W in place of one Si atom 2.8 Å below the Si/Ti-terminated C54-TiSi2(131) surface, axes a < b < c by RPBE on rescaled rev-vdW-DF2 geometries (remark: the same calculation in rev-vdW-DF2 missed its lab check on pure metals) -> substitution energy E_sub (W on the Si site, elemental solid reference states) 1.52 eV, segregation energy ΔE_seg referenced to a like site 4.6 Å beneath the surface (negative values favour this site) -0.44 eV
substitutional Hf at the Si site 3.4 Å below the Si/Ti-terminated TiSi(210) surface, lattice constants b < c < a by RPBE on rescaled rev-vdW-DF2 geometries (remark: the same calculation in rev-vdW-DF2 missed its lab check on pure metals) -> substitution energy E_sub (Hf on the Si site, elemental solid reference states) 3.65 eV, segregation energy ΔE_seg referenced to a like site 5.0 Å beneath the surface (negative values favour this site) 0.21 eV